Calculated properties

We ran LAK on r²SCAN geometries on an O atom (bonded to 1 In and 2 Zn at 1.86 to 2.00 Å) in InGaZnO₄ in a low-density amorphous state at 4.75 g/cm³ (defect-free, quenched sample 6) (remark: such values missed their lab check; a learned potential made the glass) and found that its ¹⁷O quadrupole coupling constant (C_Q) is 4.29 MHz.